Simulation summary

According to PBEsol+DMFT, the (11-20) surface of CsCoF3 (space group P63/mmc) (6.2 Å film) has a largest lasting moment of a d shell in the paramagnet of 2.927 μB and a largest instantaneous moment of a d shell of 2.939 μB.
At the PBEsol+DMFT level, wolframite-type NiWO<sub>4</sub> (remark: not the ground state) shows a largest lasting moment of a d shell in the paramagnet of 1.837 μB and a largest instantaneous moment of a d shell of 1.886 μB.